When the aqueous [Ir(NH3)6]4+ complex (oct., spin mult. 2) is calculated with ωB97M-V/SMD//B3LYP-D4 with no outer waters, the lowest Wiberg bond order from Ir to ammonia is 0.47 and the highest Wiberg bond order from Ir to ammonia is 0.48.